compound; space group; system; functional; remark; mean rate of pure mass-difference scattering of phonons by defects at 2 THz [ns⁻¹]; mean rate of pure mass-difference scattering of phonons by defects at 3 THz [ns⁻¹]; mean rate of pure mass-difference scattering of phonons by defects at 4 THz [ns⁻¹]; mean rate of pure mass-difference scattering of phonons by defects at 6 THz [ns⁻¹]; mean rate of pure mass-difference scattering of phonons by defects at 8 THz [ns⁻¹]; mean rate of pure mass-difference scattering of phonons by defects at 12 THz [ns⁻¹]
3C-silicon carbide; F-43m, No. 216; O(C) center, charge +2, defect conc. 1E20 cm-3, w/o free-carrier scattering; r2SCAN + T-matrix and Boltzmann transport; this method missed its lab check on dopants that give free carriers; 0.0013; 0.0070; 0.024; 0.14; 0.67; 0.87